Within LDA, monoclinic MoNbSi6Ti (space group P2, No. 3) is found to have a D(E) averaged from about 0.2 eV below to about 0.2 eV above E_F of 0.336 states/eV per atom. Within r2SCAN, TaO (space group R-3m) is found to have a D(E) averaged from about 0.2 eV below to about 0.2 eV above E_F of 0.400 states/eV per atom and a Fermi velocity averaged over the Fermi surface of 8.245 10⁵ m/s. Within HSE06, RhPd2Sn (space group P4/mmm) is found to have a D(E) averaged from about 0.2 eV below to about 0.2 eV above E_F of 0.648 states/eV per atom, a Fermi velocity averaged over the Fermi surface of 3.928 10⁵ m/s, a G_H of 55.47 GPa, an E_VRH of 151.3 GPa, an elastic stiffness constant C11 of 237.3 GPa and an elastic stiffness constant C12 of 178.1 GPa. Within r2SCAN, AgSn2Te3 (space group Immm) is found to have a D(E) averaged from about 0.2 eV below to about 0.2 eV above E_F of 0.366 states/eV per atom. Ca2SnSb2 (space group Immm) was studied in WC, where its D(E) averaged from about 0.2 eV below to about 0.2 eV above E_F equals 0.371 states/eV per atom. tetragonal Ga2MoTi3 (space group P4/mmm, No. 123) was studied in HSE06, where its D(E) averaged from about 0.2 eV below to about 0.2 eV above E_F equals 0.372 states/eV per atom. HfRu2B2 (space group I4/mmm) (at 8 GPa) was studied in HSE06, where its D(E) averaged from about 0.2 eV below to about 0.2 eV above E_F equals 0.344 states/eV per atom. cubic CuHfNi4 (space group F-43m, No. 216) was studied in WC, where its D(E) averaged from about 0.2 eV below to about 0.2 eV above E_F equals 0.645 states/eV per atom. Within r²SCAN-L, orthorhombic SiY2Zn (space group Amm2, No. 38) is found to have a D(E) averaged from about 0.2 eV below to about 0.2 eV above E_F of 0.912 states/eV per atom and a Fermi velocity averaged over the Fermi surface of 2.406 10⁵ m/s. Within mBEEF, orthorhombic Au5Nb (space group Cmmm, No. 65) (remark: doubtful: the average over energy may be far from the value at the Fermi level itself, and can even change the other way) is found to have a D(E) averaged from about 0.2 eV below to about 0.2 eV above E_F of 0.744 states/eV per atom. orthorhombic IrRhRuW (space group Pmmm, No. 47) (at the lattice parameters of WRuIrCo) was studied in r2SCAN, where its D(E) averaged from about 0.2 eV below to about 0.2 eV above E_F equals 0.396 states/eV per atom, its Fermi velocity averaged over the Fermi surface equals 6.423 10⁵ m/s, its directionally averaged bare plasma frequency equals 6.127 eV and its ⟨ρλ⟩ (orientational average) equals 10.26 10⁻¹⁶ Ω m². Within HSEsol+SOC, orthorhombic Ge2V (space group Fddd, No. 70) is found to have a D(E) averaged from about 0.2 eV below to about 0.2 eV above E_F of 0.364 states/eV per atom. Within SCAN+rVV10, HfZrCuZn (space group P4mm) (on the lattice of HfZrPdZn) is found to have a D(E) averaged from about 0.2 eV below to about 0.2 eV above E_F of 1.070 states/eV per atom and a Fermi velocity averaged over the Fermi surface of 2.129 10⁵ m/s. rhombohedral Au2SbTl (space group R-3m, No. 166) was studied in PBEsol, where its D(E) averaged from about 0.2 eV below to about 0.2 eV above E_F equals 0.456 states/eV per atom, its Fermi velocity averaged over the Fermi surface equals 10.26 10⁵ m/s, its G_H equals 11.35 GPa, its E_VRH equals 32.26 GPa, its elastic stiffness constant C11 equals 92.73 GPa and its elastic stiffness constant C12 equals 62.91 GPa. Within AM05+SOC, 1T-Se2V is found to have a D(E) averaged from about 0.2 eV below to about 0.2 eV above E_F of 0.626 states/eV per atom, a max. atomic spin moment m_s of 0.650 μ_B and a maximum on-site orbital magnetic moment (absolute value) of 0.006 μ_B. Within PBEsol, orthorhombic N4NbRuZr2 (space group Pmm2, No. 25) is found to have a D(E) averaged from about 0.2 eV below to about 0.2 eV above E_F of 0.595 states/eV per atom, a G_H of 71.47 GPa, an E_VRH of 194.6 GPa, a Hill-averaged Poisson ratio of 0.361, an aggregate compressional wave velocity V_P of 6.448 km s⁻¹ and a polycrystalline shear wave velocity of 3.005 km s⁻¹.